{"formula": "CH₃O* → CH₃* + O* on the Al-terminated Al₃Ta(110) surface", "xc": "r2SCAN+rVV10//rev-vdW-DF2", "remark": "not checked against measurements", "ΔE_rxn (species adsorbed separately) [eV]": -0.79}
{"formula": "bare (110) face of tungsten", "case": "reaction MeSO3H → O3SMe* + H* (by O-H scission; MeSO3H = methanesulfonic acid), simulation cell cross-section 1.13 nm²", "xc": "r2SCAN+rVV10", "remark": "not checked against measurements", "reaction energy with the products still adsorbed and the surface annealed, referenced to the separated reactants [eV]": -3.18}
{"formula": "the reaction CHCHCHCCCH* → CHCHCHCC* + CH* on Si-terminated hexagonal MoSi2(10-11)", "xc": "RPBE//rev-vdW-DF2", "remark": "not checked against measurements", "ΔE_rxn (species adsorbed separately) [eV]": -0.12}
{"formula": "MgF2(110)", "case": "ligand transfer F* + Si(CH3)4 → CH3* + SiF(CH3)3, which hands CH3 to a top Mg atom (originally bonded to 5 F), 1.58 nm² cell", "xc": "r2SCAN+rVV10", "remark": "not checked against measurements; the ligand ends on another atom", "ΔEr from isolated reactants to desorbed products [eV]": 1.36, "desorption energy of the product molecule [eV]": 0.44}
{"formula": "bare tetragonal W2N(001), of the β-Mo2N type", "case": "reaction SiMe3(NMe2) → C5H14NSi* + H* (by C-H scission, on the surface's metal atoms; SiMe3(NMe2) = (dimethylamino)trimethylsilane), simulation cell cross-section 1.46 nm²", "xc": "RPBE//r2SCAN+rVV10", "remark": "not checked against measurements; its electronic state is in doubt; the slab has a lower form", "reaction energy with the products still adsorbed and the surface annealed, referenced to the separated reactants [eV]": -0.28}
{"formula": "CH₃C(CH₂)CC(CH₂)CH₃* + O* → CH₃C(CH)CC(CH₂)CH₃* + OH* step on the (101̄1) surface of Ru", "xc": "optB88-vdW//rev-vdW-DF2", "remark": "not checked against measurements", "ΔE_rxn (species adsorbed separately) [eV]": 0.19}
{"formula": "Ge monolayer on Si(001)-(2×1), bare except at the reaction site", "case": "reaction BH* → B* + H* (decomposition of an adsorbed fragment; the group's H moves to a surface Ge atom that is three or more bonds from its site) bridging neighbouring atoms of two dimers in one row (Ge and Ge), periodic surface cell, 2.36 nm²", "xc": "r2SCAN+rVV10", "remark": "not checked against measurements; the reference surface relaxed to a lower form; the surface rearranged as it relaxed", "reaction energy to the product, at the best site found [eV]": 0.75}
{"formula": "bare GaN(10-10)", "case": "etch step *Ga + *NH2 + HCl(g) → *Ga-Cl + NH3(g) (HCl turning NH2 into NH3; once the site has reacted with 2 HCl), 0.99 nm² cell", "xc": "r2SCAN+rVV10", "remark": "not checked against measurements", "relative energy of the separated products (separated reactants = 0) [eV]": 0.15}